crystal  symmetry  measured  method  result
orthorhombic SnCu2SeS2  Cmc21  -  r2SCAN+rVV10  density 5.19 g/cm³; energy above competing phases 33 meV/atom; cohesive energy 3.82 eV/atom
zircon-type LuVO4  I41/amd  density = 6.23 g/cm³ (zircon type)  r2SCAN meta-GGA  density 6.30 g/cm³; energy above competing phases -196 meV/atom; cohesive energy 6.64 eV/atom
rhombohedral GaCo8Fe4Si3  R-3m  -  r2SCAN meta-GGA  density 7.96 g/cm³; energy above competing phases -3 meV/atom; cohesive energy 4.97 eV/atom; states at Fermi level 0.15 per eV per atom
cubic AlTi3C4  Pm-3m  -  r2SCAN meta-GGA  density 4.52 g/cm³; energy above competing phases 233 meV/atom; cohesive energy 6.56 eV/atom; states at Fermi level 0.35 per eV per atom